DFT results

DD-PBE0 on HSE06 geometries run on rutile SnO₂ (P4₂/mnm), substitutional scandium on the tin site (Sc_Sn), charge 0, spin 1/2, about Cs symmetry, nucleus: Sn with 6 O at 2.05 to 2.07 Å, 4.84 Å from the atom with the most spin, mean of 2 alike (remark: the isotropic part lacks core polarization) finished: ¹¹⁹Sn isotropic hyperfine parameter = 18.2 MHz, A_dip(¹¹⁹Sn) (A∥ = A_iso + 2A_dip) = -1.00 MHz
rev-vdW-DF2 run on the reaction Al(C2H5)2I* → Al(C2H5)2* + I* on Al-terminated D023-ZrAl3(110) (remark: this method missed its lab check; no saddle, as the path falls straight to the products; a reactant or product has no intact minimum; further bonds break past the saddle) finished: top of the proposed energy profile, with the gas-phase reactant as the zero of energy = -1.75 eV
rev-vdW-DF2 run on the transition state for diffusion of O into the Al/Ni-terminated NiAl(110) surface, the most weakly bound atom of an adsorbed layer of 5.7 O atoms/nm² (4 per cell), with the others left on the surface, between its most stable site up to 2.15 Å deep and that 2.15 to 4.3 Å deep finished: maximum host-atom displacement induced by all O atoms in the cell = 0.57 Å, host-lattice strain energy per cell due to all O atoms = 1.97 eV
transition-state theory on RPBE//r2SCAN+rVV10 run on amorphous Si₂N₂O surface with 1.7 NH₂/nm², 3.4 OH/nm² and 3.4 NH/nm², etch step (*NH)2(*O)Si(OH) + HF(g) + H2O(g) → (*NH)(*O)SiF(OH) + *NH2 + H2O(g) (HF breaking the Si-N back bond, with H2O as the proton's relay), at the Si that starts bonded to O at 1.62, O at 1.66, N at 1.70 and N at 1.73 Å, whose 1.73 Å bond breaks, 1.18 nm² cell (remark: r2SCAN+rVV10 missed its lab check on barriers; a higher saddle may lie on the way; its edge-sharing tetrahedra may be unusually reactive; one patch of a glass that a learned potential made; one site of one small amorphous model; the surface is metastable, as it has a lower form) finished: log10(k/s⁻¹) for barrier crossing from the adsorbed state at 25 °C = -16.3, log10(k/s⁻¹) for barrier crossing from the adsorbed state at 250 °C = -4.8, log10(k/s⁻¹) for barrier crossing from the adsorbed state at 600 °C = 1.3
r2SCAN+rVV10 run on α-cristobalite SiO₂(101) with a single-silanol density of 4.9 nm⁻², band of the C-H stretch of CH bonded to two C and Hf (5 modes per cell) at the reacting site before the step O-Hf(C5H5)(OH)2* + H2O → O-Hf(OH)3* + CpH (earlier: HfCp(NMe2)3 binds at O-H and loses NMe2 as HNMe2, then H2O replaces the grafted group's NMe2 with OH, releasing HNMe2 (twice)), 1.6 nm² cell finished: bond length averaged over the stretching bonds = 1.082 Å, longitudinal Cartesian force constant between the bonded atoms = 33.6 eV/Å²
PBEsol on HSE06 geometries run on GaN, substitutional palladium on the gallium site (Pd_Ga), charge 0, spin 3/2, about C3v symmetry, nucleus: N with 3 Ga at 1.93 to 1.94 Å and 1 Pd at 2.09 Å, 2.09 Å from the atom with the most spin, mean of 4 alike finished: isotropic part of the nitrogen-14 hyperfine tensor = 8.72 MHz, ¹⁴N anisotropic hyperfine constant b (A∥ = a + 2b) = 3.74 MHz, ¹⁴N nuclear quadrupole coupling constant = 0.80 MHz, Voronoi spin population of the atom = 0.320 electrons
r2SCAN run on TaSi₂ (P6₂22), P at a vacancy trap on the Si sublattice, P next to 5 Ta and 7 Si (remark: rough, from a coarse k-mesh) finished: defect relaxation volume = -1.0 Å³
r2SCAN with a full core hole run on underdense amorphous InGaZnO₄ of density 5.24 g/cm³, O atom (neighbours Zn at 1.89 Å (which has 3 O), In at 2.11 Å (5 O), In at 2.17 Å (5 O); 2.7 Å from the defect) at an O vacancy (charge 0; the missing O was bonded to 2 Ga and 1 Zn; nearest metals Ga at 1.4 Å, Ga at 1.6 Å, Zn at 2.2 Å, Ga at 3.3 Å and In at 3.3 Å), 1 eV broadening, energy scale calibrated to ZnO's measured peak (remark: such values missed their lab check; a learned potential made the glass) finished: photon energy at which the O K-edge absorption cross section first reaches 0.25 Mb = 531.45 eV, normalized first moment of the O K-edge XAS spectrum over 528–548 eV = 538.19 eV, E_peak (O K-edge XAS, peak 1 of 2) = 533.0 eV, absorption peak position E_peak at the O K edge (peak 2 of 2) = 536.7 eV
r2SCAN+rVV10 run on Ru(0001)-(2×2) with 0.25 ML of O in hcp sites, Si atom (bonded to H and 2 N, and to O and Ru of the surface) of intact adsorbed SiH2(NMe2)2, coverage 0.99 per nm² (remark: at best metastable, as a reacted form is lower; a bond of the surface opens) finished: internuclear distance of the silicon-hydrogen bond = 1.50 Å, shortest Si-N bond distance = 1.94 Å, Si-N bond length (max) = 1.96 Å, Si–O bond length to the surface = 1.65 Å, Si–Ru bond length to the surface = 2.64 Å, height above the topmost non-hydrogen atom of the adsorbate-free surface = 1.1 Å
RPBE run on Mg diffusion along the Σ11 (113)[11̄0] symmetric tilt grain boundary in fcc Cu (remark: the same calculation in r2SCAN missed its lab check) finished: relative stability of substitutional Mg (energy above the lowest-energy Mg state there) = 0.00 eV, E(Mg_Cu + V_Cu pair) − E(most stable Mg state there) = 0.38 eV
HSE06 run on Al vacancy near the interface of SiO₂ on the polar faces of Al₀.₂₅Ga₀.₇₅N, 3.9 Å into the Al0.25Ga0.75N from interface 2, the N face, (000-1), of Al0.25Ga0.75N against SiO2, at a site bonded to 4 N (remark: one site in one model; a broken-symmetry spin state; this method missed its lab check) finished: U_eff (q = 0) = 0.97 eV
ωB97X-D3(BJ) run on gas-phase ligand exchange Ru(CH₂CHCH₂)₂(1,5-cyclooctadiene) + Al(CH₃)₃ → Ru(CH₂CHCH₂)(CH₃)(1,5-cyclooctadiene) + Al(CH₂CHCH₂)(CH₃)₂, cod: 1,5-cyclooctadiene finished: distance between the newly bonded Ru and C atoms in the first product = 2.09 Å, Mayer bond order between the newly bonded Ru and C atoms in the first product = 0.98, Hirshfeld charge of Ru in the first product = 0.46 e, Al-C distance (new bond, second product) = 2.00 Å, Mayer bond index for the Al-C bond formed in the second product = 1.48, q_Hirshfeld(Al) in product 2 = 0.49 e
r2SCAN ΔSCF on r2SCAN+rVV10 geometries run on W(110) (clean surface), Zn atom (bonded to 2 C, and to 4 W of the surface) of intact adsorbed ZnEt2, coverage 0.88 per nm² (remark: not checked against measurements; at best metastable, as a reacted form is lower) finished: work-function-corrected Zn 2p3/2 core-level shift relative to Zn bonded to 2 C in gaseous ZnEt2 (adsorbate-free surface Φ added) = -2.36 eV, initial-state part of the Zn 2p3/2 shift (relative to Zn bonded to 2 C in gaseous ZnEt2, after adding the adsorbate-free surface's work function) = 1.02 eV, final-state (screening) part of the Zn 2p3/2 shift (relative to Zn bonded to 2 C in gaseous ZnEt2, after adding the adsorbate-free surface's work function) = -3.38 eV
r2SCAN+rVV10 run on Al₀.₆₇Sc₀.₃₃N:Hf,C (rock salt, Hf cation fraction 2.08%, C anion fraction 2.08%), stress-free, one quasi-random Al31Sc16HfCN47 cell (remark: this method missed its lab check) finished: relative energy with respect to the wurtzite phase = 96.7 meV per formula unit
HSE06 on r2SCAN geometries run on amorphous indium gallium zinc oxide with an atomic ratio of In:Ga:Zn = 5:1:3, Zn atom (bonded to 3 O and 1 H; to 4 O without the defect; 1.73 Å from the defect) at an O vacancy holding one H (charge +1; as H on metal; the missing O was bonded to 2 In and 2 Zn; nearest metals Zn at 1.9 Å, Zn at 2.0 Å, In at 2.2 Å, In at 2.4 Å and Ga at 3.3 Å) (remark: such values missed their lab check; a learned potential made the glass) finished: nuclear quadrupole coupling constant C_Q of ⁶⁷Zn = 19.7 MHz
optB88-vdW//rev-vdW-DF2 run on splitting of surface-bound SiH₃N(CH₃)₂ into surface-bound SiH₂N(CH₃)₂ and one hydrogen adatom on the Si termination of C54-TiSi₂(111) precovered with CH₃CH(CH₃)O at an areal density of 4.4 nm⁻², 1.36 nm² cell (remark: the same calculation in rev-vdW-DF2 missed its lab check on clean surfaces' barriers; the surface itself rearranges; the layer rearranges into a lower form than its reference; an adsorbed state may be short-lived; it may split as it lands; the layer has a lower arrangement that the search missed; counts from the reactant's rearranged layer; the top may be too high, as its layer is in a higher form than the reactant's; the search may have missed a lower arrangement of the layer) finished: energy barrier for the surface reaction from the adsorbed initial state = 1.75 eV